1. TaBiSr₂O₆ (P4/mmm): PET-OMat-S (machine-learned potential) volume 16 A^3/atom